Q: What does ωB97X-D3(BJ) give for gaseous CuF(OH)⁺ (triplet, cation of: fluoro(hydroxo)copper) (remark: a ground state's spin is unsure)?
A: The harmonic vibrational frequency of mode 1 of 6 (ascending order) is 144 cm^-1, the harmonic vibrational frequency of mode 2 of 6 (ascending order) is 148 cm^-1, the harmonic vibrational frequency of mode 3 of 6 (ascending order) is 379 cm^-1, the harmonic vibrational frequency of mode 4 of 6 (ascending order) is 624 cm^-1, the harmonic vibrational frequency of mode 5 of 6 (ascending order) is 752 cm^-1 and the harmonic vibrational frequency of mode 6 of 6 (ascending order) is 3617 cm^-1.

Q: What does HSE06 on r2SCAN+rVV10 geometries give for TiO$_{2}$ (structure type: anatase) (coherently strained (001) film, biaxial ε$_{∥}$ = +0.5%, I41/amd symmetry) (remark: not checked against measurements)?
A: The calculated band gap is 3.64 eV.

Task: estimate the binary-encounter-Bethe (BEB) theory on Hartree-Fock orbitals with an ωB97M-V threshold result for gaseous AsOBr3 (name: tribromooxoarsenic) (remark: not checked against measurements).
Answer: maximum total electron ionization cross section σ$_{max}$ 15.1 Å² and E(σ$_{max}$) for electron-impact ionization 70 eV

Q: What does r2SCAN+rVV10 give for a short-circuited Pt(001)/BaTiO$_{3}$(001)/Pt(001) capacitor with a tetragonal P4mm film (17 cation planes thick, ending in TiO2, fcc Pt strained to fit the film, abrupt single-domain model, planes counted from the interface that the polarization points away from) (remark: not checked against measurements)?
A: The layer-projected DOS at the Fermi energy, cation layer 13 is 0.14 per eV per cation, the layer-projected DOS at the Fermi energy, cation layer 14 is 0.0026 per eV per cation, the layer-projected DOS at the Fermi energy, cation layer 15 is 0.25 per eV per cation, the layer-projected DOS at the Fermi energy, cation layer 16 is 0.014 per eV per cation and the layer-projected DOS at the Fermi energy, cation layer 17 is 0.18 per eV per cation.

Task: estimate the r2SCAN+rVV10 result for the reaction O-H* + Hf(NEt2)4 → O-Hf(NEt2)3* + HNEt2 (first ligand exchange) on hydroxylated monoclinic HfO$_{2}$($\bar{1}$11) with 2.3×10¹⁴ cm⁻² terminal and 2.3×10¹⁴ cm⁻² bridging OH groups (A = 1.31 nm² per surface cell) (remark: crowded by its periodic images).
Answer: net Bader charge of the reacting Hf atom at the saddle point 2.50 e and net Bader charge of the reacting N atom at the saddle point -1.23 e

Task: estimate the r2SCAN meta-GGA result for an O atom (bonded to 3 In; 2.71 Å from the defect) at an O vacancy (charge 0; the missing O was bonded to 4 In; nearest metals In at 1.9 Å, In at 2.1 Å, In at 2.3 Å, In at 3.0 Å and Ga at 3.2 Å) in amorphous In-Ga oxide (In:Ga = 3:1) (remark: not checked against measurements; a learned potential made the glass; it may ionize in a larger cell; with the core hole its sign may differ).
Answer: O 1s binding energy shift without final-state effects, relative to the O average in the defect-free film -0.33 eV and initial-state O 1s core-level binding energy shift relative to the same atom in the defect-free structure 0.15 eV

Q: What does RPBE//rev-vdW-DF2 give for an adlayer of atomic O on Si-terminated TiSi(210) (axes b < c < a) (0.97 nm² cell) (remark: not checked against measurements; the surface itself rearranges)?
A: The E$_{f}$ per adsorbate at 10.3 nm⁻² (average, referenced to O$_{2}$(g)) is -3.33 eV, the E$_{f}$ per adsorbate at 12.3 nm⁻² (average, referenced to O$_{2}$(g)) is -3.26 eV and the E$_{f}$ per adsorbate at 14.4 nm⁻² (average, referenced to O$_{2}$(g)) is -3.23 eV.

Task: estimate the r2SCAN+rVV10//rev-vdW-DF2 result for the splitting of AlH(CH$_{3}$O)* into AlH* and CH$_{3}$O* on the Al$_{3}$Ta(110) surface with aluminum as the outermost layer (remark: the same calculation in rev-vdW-DF2 missed its lab check; the saddle has no imaginary mode on a rigid slab; the top lies below the separated reactants or products).
Answer: energy barrier for the surface reaction from the adsorbed initial state 0.60 eV

Q: What does ωB97M-V/SMD//B3LYP-D4 give for the first intermediate in the aqueous cleavage of the Sn-O bond of Sn(OH)3-OIn(OH)2(H2O) (a cluster model of an oxide of In, Ga, Zn or Sn, such as IGZO or ITO) by H3PO4 (3 further explicit waters, etchant at 1 mol/L, a path on which the metal first binds the new group; at this point: with the bond whole and a new group other than water on the metal)?
A: The Sn(central)–O(leaving) Wiberg index is 0.43, the IAO partial charge of the central Sn is 1.96 e and the net atomic charge of the leaving O from IAO population analysis is -0.88 e.

Q: What does r2SCAN+rVV10 give for a freestanding (010)-oriented ZrO$_{2}$ thin film 7 cation layers thick, cut from the ferroelectric orthorhombic Pca2_1 phase (bulk polarization along c, pristine surfaces) (remark: not checked against measurements)?
A: The ECN of cation layer 1 from the higher-vacuum-level face is 4.9, the ECN of cation layer 2 from the higher-vacuum-level face is 6.3, the ECN of cation layer 3 from the higher-vacuum-level face is 6.2, the ECN of cation layer 4 from the higher-vacuum-level face is 6.8, the ECN of cation layer 5 from the higher-vacuum-level face is 6.8 and the ECN of cation layer 6 from the higher-vacuum-level face is 6.8.

Task: estimate the HSE06 hybrid DFT result for an oxygen divacancy in InGaZnO$_{4}$ (IGZO) (No. 10) (cation-ordered structure, lowest-energy configuration for each charge state) (remark: not checked against measurements).
Answer: lowest diagonal component of the elastic dipole tensor in its principal axes, for charge state +2 and a Fermi level at the valence band edge (positive if it swells the crystal) -8.2 eV, intermediate principal value of the elastic dipole tensor (positive = expansive) for charge state +2, Fermi level at the VBM 7.3 eV and largest elastic dipole eigenvalue at charge +2, Fermi energy at the valence-band maximum (positive if the lattice expands) 15.5 eV

Q: What does ωB97M-V//ωB97X-D3(BJ) give for the gas-phase dissociation Cu(acac)2⁺ → Cu(acac) + acac⁺ (rearranged) (acac: acetylacetonato) (remark: not checked against measurements; a ground state's spin is unsure)?
A: The dissociation energy at 0 K is 3.46 eV.

Q: What does DD-PBE0 on HSE06 geometries give for the Te–vacancy pair in Si (silicon) (charge -1, spin 1/2, about Cs symmetry, nucleus: Si with 3 Si at 2.35 to 2.36 Å and 1 Te at 2.62 Å, 4.52 Å from the atom with the most spin, mean of 2 alike) (remark: the isotropic part lacks core polarization)?
A: The ²⁹Si a$_{iso}$ is -9.67 MHz and the ²⁹Si anisotropic hyperfine parameter b (with A∥ = a + 2b) is -3.18 MHz.

Task: estimate the r2SCAN meta-GGA result for an O atom (bonded to 1 In and 3 Zn; 2.48 Å from the defect) at an O vacancy holding one H (charge -1; as H on metal; the missing O was bonded to 1 In, 1 Ga and 1 Zn; nearest metals Ga at 1.7 Å, In at 2.1 Å, Zn at 2.5 Å, Ga at 2.9 Å and Ga at 3.1 Å) in amorphous In-Ga-Zn-O (In:Ga:Zn = 1:2:1) (remark: not checked against measurements; a learned potential made the glass; it may ionize in a larger cell; metals trap two of the electrons, and in HSE06 such forms are almost never as stable as charge +1; without the cell's charged background, about 0.2 eV higher per unit of positive charge; with the core hole its sign may differ).
Answer: O 1s binding energy shift without final-state effects, relative to the O average in the defect-free film -0.34 eV and initial-state O 1s core-level binding energy shift relative to the same atom in the defect-free structure 0.26 eV

Q: What does ωB97M-V/C-PCM//B3LYP-D4 give for the transformation of H$_{2}$O plus Ga(OH)$_{2}$(PH$_{2}$)(H$_{2}$O) into PH$_{3}$ plus Ga(OH)$_{3}$(H$_{2}$O) under aqueous conditions (1 M undissociated species in pure water, implicit solvent only) (remark: checked against only a few measurements)?
A: The change in Gibbs energy on reaction at 25 °C is -21.0 kJ/mol.

Task: estimate the ωB97X-D3(BJ) result for gaseous AlH2(acac) (acac: acetylacetonate).
Answer: permanent dipole moment 5.37 D

Task: estimate the ωB97M-V without VV10//ωB97X-D3(BJ) result for gaseous SeI2 (name: selenium diiodide).
Answer: total dipole moment 0.13 D

Task: estimate the DD-r2SCAN result for an interstitial vanadium atom in Ge (germanium) (net magnetization 3 μB (q = +2), 4 μB (q = +1)) (remark: such values missed their lab check).
Answer: luminescence band width at 0 K for capture of an electron by the defect with charge +2 0.04 eV and emission FWHM at 0 K for hole capture in charge state +1 0.04 eV

Task: estimate the RPBE//rev-vdW-DF2 result for CCHC adsorbed on Rh(111) with an O precoverage of 7.9 nm⁻² (in-plane cell area 1.01 nm²) (remark: the same calculation in rev-vdW-DF2 missed its lab check on clean surfaces; the layer rearranges into a higher form than its reference, and a lower one may exist; the search may have missed a lower arrangement of the layer).
Answer: formation energy (reference species: CH$_{4}$(g), H$_{2}$(g)) 6.78 eV and adsorption energy relative to that on the clean surface (positive = destabilized) 1.89 eV

Q: What does optB88-vdW//rev-vdW-DF2 give for dissociation of adsorbed SiBr$_{2}$I into SiBr$_{2}$* and I* on Si-terminated Mo$_{3}$Si(110) (remark: the same calculation in rev-vdW-DF2 missed its lab check)?
A: The energy barrier for the surface reaction from the adsorbed initial state is 0.13 eV.

Q: What does CCSD(T)//ωB97X-D3(BJ) give for the gas-phase dissociative electron attachment e⁻ + GeCl2(PH3) → GeCl2⁻ + PH3 (remark: not checked against measurements)?
A: The minimum energy thermochemically required for the reaction at 0 K is -1.09 eV.

Q: What does scalar-relativistic MP2 give for the isolated neutral N–Pd diatomic system (lowest state identified, atoms colliding head-on, vs. initial relative kinetic energy) (remark: not checked against measurements)?
A: The apsis of the collision at 1 eV is 1.408 angstrom, the apsis of the collision at 3 eV is 1.336 angstrom, the apsis of the collision at 10 eV is 1.205 angstrom, the apsis of the collision at 30 eV is 1.032 angstrom, the apsis of the collision at 100 eV is 0.818 angstrom and the apsis of the collision at 300 eV is 0.632 angstrom.

Task: estimate the transition-state theory on optB88-vdW//r2SCAN+rVV10 result for the reaction [C4H9S]* + SiH3(NiPr2) → NiPr2* + [C4H9S]SiH3 (SiH3(NiPr2) = (diisopropylamino)silane) at a full inhibitor layer of butanethiol (bound by BuSH → C4H9S* + ½ H2; 6.1 per nm²) on pristine Cu(111) (1.48 nm² slab cell, gas phase at 10 Pa) (remark: not checked against measurements; a surface atom is drawn up, over an unknown barrier; an inhibitor lifts off the surface, over an unknown barrier; from a constrained structure, not a true saddle; the final products' energy is unknown; with estimated vibrations).
Answer: log10 of the net rate per site in s⁻¹ at 150 °C, for this reaction in the absence of competing ones -33.5, log10 of the net rate per site in s⁻¹ at 250 °C, for this reaction in the absence of competing ones -27.4 and log10 of the net rate per site in s⁻¹ at 350 °C, for this reaction in the absence of competing ones -23.2

Q: What does BEEF-vdW on rev-vdW-DF2 geometries give for an ordered monolayer of the carboxylic acid C19H38O2 (R-COOH → RCOO* + ½ H2, R = octadecyl) on bare Mo(110) (4.77 molecules per nm², 1 per cell) (remark: not checked against measurements)?
A: The bare-substrate work function is 4.79 eV.